Simulation summary

amorphous indium gallium zinc oxide with an atomic ratio of In:Ga:Zn = 3:1:2, Zn atom (neighbours O at 1.94, 1.97 and 2.00 Å; H at 1.63 Å; nearest metal Zn at 2.83 Å; 1.63 Å from the defect) at interstitial H (charge -1; as H on metal; nearest metals Zn at 1.6 Å, In at 2.1 Å, Zn at 2.6 Å, Zn at 2.7 Å and Zn at 3.1 Å) by HSE06 on r2SCAN geometries (remark: such values missed their lab check; a learned potential made the glass; usually not the lowest form at this charge) => quadrupole coupling C_Q of ⁶⁷Zn -13.4 MHz, field-gradient asymmetry η 0.48